Calculated properties

| Formula | Space group | System | Functional | Result |
|---|---|---|---|---|
| Ag2Al3Cu2 | I4mm | +0.5% biaxial strain in the (001) plane | GGA-PBEsol | DOS within ~0.2 eV of EF 0.228 states/eV per atom; ΔE vs. the undeformed cell 0.181 meV atom⁻¹; average in-plane stress (tensile positive) 0.417 GPa |
| NbSSe | - | atomically thin sheet, -1.5% biaxial strain in its plane | DFT-LDA | DOS within ~0.2 eV of EF 0.871 states/eV per atom; ΔE vs. the undeformed cell 6.707 meV atom⁻¹; average in-plane stress (tensile positive) -2.220 N/m |